1. Sc$_3$HfZn$_4$ in P4/mmm, No. 123, neutral Sc-on-Hf antisite, 32-atom cell, from the pure elements: LDA (remark: doubtful: it includes the strain energy of another functional's geometry) E$_f$ -0.4 eV
2. In$_2$Sn$_3$S$_7$ in P2$_1$/m, No. 11, neutral S monovacancy (site 6 of 7), 48-atom cell, from the pure elements: optB88-vdW (remark: doubtful: it includes the strain energy of another functional's geometry) E$_f$ 1.8 eV
3. RhCoZnGa in F-43m, neutral Rh-on-Co antisite, 32-atom cell, from the pure elements: PET-OMat-S (machine-learned potential) E$_f$ -0.9 eV
4. Al$_3$BP$_2$As$_2$ in R3m, No. 160, neutral As-on-P antisite (site 1 of 2), 32-atom cell, from the pure elements: LDA (remark: doubtful: it includes the strain energy of another functional's geometry) E$_f$ 0.4 eV